Calculated properties

Crystal, Symmetry, Theory, Formation energy from the elements [eV/atom]
Ba2MnO3, P-3m1, r2SCAN meta-GGA, -2.3